First-principles data

PBEsol+SOC run on rhombohedral Ir1 K1 S2 (R3m, no. 160) finished: me* = 0.43 m_0